Calculated properties

formula  case  method  remark  e²qQ/h for ²⁵Mg [MHz]  Voronoi atomic spin population ρ [electrons]
periclase (MgO)  N-N pair (N_{O}–N_{O}), charge +1, spin 1/2, about D2h symmetry, nucleus: Mg with 5 O at 2.07 to 2.12 Å and 1 N at 2.25 Å, 2.25 Å from the atom with the most spin, mean of 4 alike  PBEsol on HSE06 geometries  this charge is never the stable one  3.31  0.029